{"formula": "Ba7Ca(O2)8", "sg": "Cm", "case": "(31-1) surface", "xc": "r2SCAN meta-GGA", "E_surf [J/m^2]": 0.63}